Simulation summary

1. Mg2Zn4SbAs3 (space group Cm): GGA-PBEsol electronic density of states near the Fermi level (within about 0.4 eV) 0.116 states/eV per atom, excess enthalpy over a mechanical mixture of P$\bar{3}$m1 MgZn$_2$As$_2$ and P$\bar{3}$m1 MgZn$_2$Sb$_2$ 16.57 meV/atom
2. SrMg2AuAg (space group Fmm2): GGA-PBEsol electronic density of states near the Fermi level (within about 0.4 eV) 0.504 states/eV per atom, ω$_{max}$(Γ) of the simulation cell 276.6 1/cm
3. Pb$_5$SnPt$_6$ (space group R32, rhombohedral), (0001) plane strained biaxially by -2.25%: rev-vdW-DF2 electronic density of states near the Fermi level (within about 0.4 eV) 0.475 states/eV per atom, strain energy per atom 12.09 meV/atom, ⟨σ$_∥$⟩ (tension positive) -3.934 GPa
4. ordered Mg$_{0.25}$Zn$_{1.75}$Ge (space group P$\bar{4}$3m, cubic): HSE electronic density of states near the Fermi level (within about 0.4 eV) 0.141 states/eV per atom, ω$_{max}$(Γ) of the simulation cell 272.4 1/cm
5. Sc$_4$PAsBi$_2$ (space group P2/m, monoclinic): GGA-PBEsol electronic density of states near the Fermi level (within about 0.4 eV) 0.399 states/eV per atom, G$_H$ 34.69 GPa, Young's modulus (Voigt–Reuss–Hill average) 90.95 GPa, ω$_{max}$(Γ) of the simulation cell 300.0 1/cm, Hill-averaged Poisson ratio 0.311, longitudinal sound velocity v$_l$ (polycrystalline) 4.390 km/s
6. Al$_3$Ni$_8$B (space group P422, tetragonal): MS1 electronic density of states near the Fermi level (within about 0.4 eV) 0.698 states/eV per atom
7. PbGeSi4 (space group P3m1): GGA-PBEsol electronic density of states near the Fermi level (within about 0.4 eV) 0.175 states/eV per atom, G$_H$ 34.26 GPa, Young's modulus (Voigt–Reuss–Hill average) 88.13 GPa, elastic tensor component C$_{11}$ 115.7 GPa, elastic tensor component C$_{12}$ 48.51 GPa, elastic tensor component C$_{13}$ 39.60 GPa
8. NiPt2Fe (space group P4/mmm): r²SCAN electronic density of states near the Fermi level (within about 0.4 eV) 0.638 states/eV per atom, spin polarisation near the Fermi level -57.78 %, ω$_{max}$(Γ) of the simulation cell 246.2 1/cm, highest spin moment of any atom 3.497 Bohr magnetons
9. Zr8FeNi3 (space group P422): r²SCAN electronic density of states near the Fermi level (within about 0.4 eV) 1.107 states/eV per atom, ω$_{max}$(Γ) of the simulation cell 218.8 1/cm, excess enthalpy over a mechanical mixture of I4/mcm Zr$_2$Ni and I4/mcm Zr$_2$Fe 8.516 meV/atom
10. Nb5Mo (space group Cmmm): r²SCAN electronic density of states near the Fermi level (within about 0.4 eV) 1.169 states/eV per atom, ω$_{max}$(Γ) of the simulation cell 233.2 1/cm
11. Zn$_5$Ti (space group P2/m, monoclinic): LDA electronic density of states near the Fermi level (within about 0.4 eV) 0.464 states/eV per atom
12. Ca2NiSbO6 (space group Fm-3m): TM electronic density of states near the Fermi level (within about 0.4 eV) 0.151 states/eV per atom
13. FeCoNiPt (space group Pmmm): AM05 electronic density of states near the Fermi level (within about 0.4 eV) 0.880 states/eV per atom, spin polarisation near the Fermi level -36.32 %, highest spin moment of any atom 2.884 Bohr magnetons
14. AlRhIrSc (space group I$\bar{4}$m2, tetragonal): AM05 electronic density of states near the Fermi level (within about 0.4 eV) 0.231 states/eV per atom
15. Sb$_2$Se$_5$ (space group C2/c, monoclinic): optB86b-vdW electronic density of states near the Fermi level (within about 0.4 eV) 0.432 states/eV per atom
16. Ti$_4$Hf$_2$CN$_5$ (space group P3m1, trigonal): HSE electronic density of states near the Fermi level (within about 0.4 eV) 0.291 states/eV per atom